DFT results

At the PBEsol level, ordered Sc2Te0.25Se0.75 (No. 38) shows an electronic density of states near the Fermi level (within about 0.4 eV) of 0.836 states/eV per atom and an E_mix (ref. Sc2Te and Sc2Se, both I4/mmm) of 16.27 meV per atom.

According to r2SCAN, a neutral missing Se atom (next to 1 Au and 3 Ni) in AuNi5Se8 (No. 216) (28-atom supercell) has an electronic density of states near the Fermi level (within about 0.4 eV) of 0.584 states/eV per atom.

At the r²SCAN+D3(BJ)-ATM level, D88 Ti5Si3 shows an electronic density of states near the Fermi level (within about 0.4 eV) of 0.624 states/eV per atom.

According to PBEsol+U, a P-on-O substitution in PuO2 (No. 225) (3.12% P-doped) (remark: doubtful) has an electronic density of states near the Fermi level (within about 0.4 eV) of 0.121 states/eV per atom and a near-EF spin polarization of 50.14 %.

According to r²SCAN+SOC, a neutral Ag antisite on the Ir site (14-fold site) in Sc4Ir3Ag (No. 166) (32-atom supercell) has an electronic density of states near the Fermi level (within about 0.4 eV) of 0.455 states/eV per atom.

According to r2SCAN, a Zn-on-Fe substitution in cubic perovskite SrFeO3 (No. 221) (substitution level 1/8) has an electronic density of states near the Fermi level (within about 0.4 eV) of 0.123 states/eV per atom, a total magnetization of the cell of 26.02 μ_B and a maximum local spin moment of 3.258 μ_B.

At the PBEsol level, an Ag-on-Au substitution in Ni2AuSe3 (No. 164) (substitution level 1/6) shows an electronic density of states near the Fermi level (within about 0.4 eV) of 0.399 states/eV per atom.

At the HSE06 level, Sb substituting for Ge (site 4 of 7) in SnGe5 (Pmm2) (1 in 20) shows an electronic density of states near the Fermi level (within about 0.4 eV) of 0.183 states/eV per atom.

According to PBEsol, a neutral missing Ir atom in Hf2TaIr (No. 123) (32-atom supercell) has an electronic density of states near the Fermi level (within about 0.4 eV) of 0.876 states/eV per atom.

According to vdW-DF2, TiNiSb (F-43m) has an electronic density of states near the Fermi level (within about 0.4 eV) of 1.515 states/eV per atom.

According to r2SCAN, La2CoSi2 (No. 12) has an electronic density of states near the Fermi level (within about 0.4 eV) of 0.764 states/eV per atom.

At the r2SCAN level, a neutral Ge antisite on the Ti site in Hf3Ti3Ge2Si (No. 157) (27-atom supercell) shows an electronic density of states near the Fermi level (within about 0.4 eV) of 0.530 states/eV per atom.

At the PBEsol level, a neutral missing Zr atom (14-fold site) in Zr4RhCu3 (No. 166) (32-atom supercell) (remark: doubtful: this method may have relaxed the cell to another structure than the given one) shows an electronic density of states near the Fermi level (within about 0.4 eV) of 0.858 states/eV per atom.

At the AM05 level, a Pt-on-Ir substitution in CaIrO3 (No. 182) (substitution level 1/6) shows an electronic density of states near the Fermi level (within about 0.4 eV) of 0.372 states/eV per atom.

According to PBEsol, Hf2NiP (P-1) has an electronic density of states near the Fermi level (within about 0.4 eV) of 0.647 states/eV per atom.

At the r2SCAN level, KHfTe2 (No. 160) shows an electronic density of states near the Fermi level (within about 0.4 eV) of 0.466 states/eV per atom.